Computed values

When Ge2TiZr2 (P4/mbm, tetragonal) is calculated with MS1 (remark: doubtful: it includes the strain energy of another functional's geometry), the formation energy from the elements is -0.8 eV per atom.
We ran WC on a neutral P vacancy (next to 2 Al and 2 Ga) in Ga4Al2N3P3 (P2) (24-atom cell, from the pure elements) (remark: doubtful: it includes the strain energy of another functional's geometry) and found that its ΔEf is 1.3 eV.
When a sheet of BiSF (Pnma) (2 layers) is calculated with HISS+SOC, the calculated lowest direct bandgap is 2.617 eV.
We ran r2SCAN on BaPdAg2In4 (R-3m) and found that its lattice parameter a is 4.686 angstrom and its c lattice constant is 31.09 angstrom.
We ran LDA on the P_N defect (site 3 of 3) in Mo4N5W (P-6m2, hexagonal) (1 in 20) (remark: doubtful: it includes the strain energy of another functional's geometry) and found that its substitution energy is 2.4 eV.
We ran rev-vdW-DF2 on a neutral Zr-on-Hf antisite in HfZrGe2 (R-3m) (28-atom cell, from the pure elements) (remark: doubtful: it includes the strain energy of another functional's geometry) and found that its ΔEf is -0.3 eV.
We ran HSE06 on the neutral Vac_Ga defect (8-fold site) in BaGa3In4 (P4/mmm, tetragonal) (32-atom cell, from the pure elements) (remark: doubtful: it includes the strain energy of another functional's geometry) and found that its ΔEf is 0.1 eV.
We ran vdW-DF3-opt1 on a (100) slab of CaIrRhSn2 (P4/nmm, tetragonal) (4.4 Å film) (remark: doubtful: it includes the strain energy of another functional's geometry) and found that its surface energy is 1.1 J/m^2.
When AuIn3N4Sr4 (I4mm, tetragonal) is calculated with SevenNet-0 (machine-learned potential), the mean atomic volume is 20 Å3/atom.
When the (010) surface of Nb11Mo (Cmmm) (20.8 Å film) is calculated with BEEF-vdW (remark: doubtful: it includes the strain energy of another functional's geometry), the surface energy is 2.2 J/m^2.
We ran r2SCAN on a neutral La vacancy in LaNi2Si2 (P4/nmm) (30-atom cell, from the pure elements) and found that its ΔEf is 4.7 eV.
We ran r2SCAN on the neutral Vac_Ga defect (site 1 of 8) in Ga40GeMo8 (R-3, rhombohedral) (49-atom cell, from the pure elements) (remark: doubtful) and found that its ΔEf is 0.6 eV.
We ran r²SCAN+rVV10 on Sb substituting for Ga in Ti2GaC MAX phase (P63/mmc) (1 in 8) and found that its substitution energy is -0.4 eV.
We ran PBEsol on Cu4PdPt5 (P4/mmm, tetragonal) and found that its Voigt–Reuss–Hill shear modulus is 67.49 GPa, its Hill-averaged Young's modulus is 184.5 GPa, its C11 is 356.9 GPa, its C12 is 156.9 GPa, its C13 is 203.5 GPa and its C33 is 254.9 GPa.
We ran PET-MAD-S 1.6 (machine-learned potential) on the Si_Al defect (next to 8 Al, 1 Mo, 1 Ti and 2 W) in Al9MoTiW (Fmm2, orthorhombic) (1 in 27) and found that its substitution energy is 0.5 eV.
We ran v2-sregTM on In2GaSb3 (C2/m) and found that its D(E) averaged from about 0.4 eV below to about 0.4 eV above EF is 0.358 states/eV per atom.
When the Zn_Cd defect in a sheet of CdI2 (1 in 16) is calculated with r2SCAN, the conduction band minimum below the vacuum level is 3.8 eV.
When Te4VZr (P2/m, monoclinic) is calculated with r²SCAN+D3(BJ) (remark: doubtful), the D(E) averaged from about 0.2 eV below to about 0.2 eV above EF is 0.371 states/eV per atom.
We ran HSE06 on InLa2 (Pnma, orthorhombic) and found that its D(E) averaged from about 0.4 eV below to about 0.4 eV above EF is 0.884 states/eV per atom.
When a (110) slab of Ba4Br5Sb (C2/m, monoclinic) (14.2 Å film) is calculated with LDA, the ionization energy is 4.2 eV.
When VRuIr6 (P4/mmm) is calculated with r²SCAN-L, the D(E) averaged from about 0.4 eV below to about 0.4 eV above EF is 0.937 states/eV per atom.
We ran HISS on a (010) slab of In5N2P3 (Cm, monoclinic) (7.8 Å film) and found that its calculated band gap is 1.9 eV.
When the neutral Vac_P defect in GeNaP (P63mc, hexagonal) (24-atom cell, from the pure elements) is calculated with HSE06 (remark: doubtful: it includes the strain energy of another functional's geometry), the ΔEf is 2.0 eV.
When a (10-10) slab of AlGeO3 (P-31m, trigonal) (4.2 Å film) is calculated with vdW-DF, the ionization energy is 6.7 eV.
We ran optPBE-vdW on a (10-10)-oriented slab of Cr2Ti (about 8 Å thick) and found that its work function is 4.2 eV.
When the In_Sn defect (next to 4 Au and 2 Sb) in AuSb2Sn3 (I4/mmm, tetragonal) (1 in 15) is calculated with r²SCAN+SOC (remark: doubtful: it includes the strain energy of another functional's geometry), the substitution energy is -0.2 eV.
We ran LDA on Rb4IrO4 (C2/m) (remark: doubtful) and found that its calculated maximum bandgap in the neighbourhood of the Fermi energy is 0.230 eV.
When Mo2NbS2Se4 (Cm, monoclinic) is calculated with LDA, the D(E) averaged from about 0.2 eV below to about 0.2 eV above EF is 0.400 states/eV per atom.
When the neutral Vac_Ge defect in GeO8Si2Sn (P2/m, monoclinic) (48-atom cell, from the pure elements) is calculated with HSE06 (remark: doubtful: it includes the strain energy of another functional's geometry), the ΔEf is 13.3 eV.
We ran r2SCAN on a (11-20)-oriented slab of As2Mg2Y (about 11 Å thick (on the ordered crystal's own axes)) and found that its D(E) averaged from about 0.2 eV below to about 0.2 eV above EF is 0.450 states/eV per atom.
We ran PBEsol on the neutral Vac_Al defect in AlLiSe2 (I-42d, tetragonal) (32-atom cell, from the pure elements) and found that its ΔEf is 4.8 eV.
When Ga2InTe4 (I-42m, tetragonal) is calculated with PET-OMAD-S (machine-learned potential) (remark: doubtful: it relaxed to a cell whose proportions differ from the given one's by over 8%), the Voigt–Reuss–Hill shear modulus is 7.73 GPa, the Hill-averaged Young's modulus is 20.97 GPa, the C11 is 31.80 GPa, the C12 is 25.57 GPa, the C13 is 19.12 GPa and the C33 is 30.17 GPa.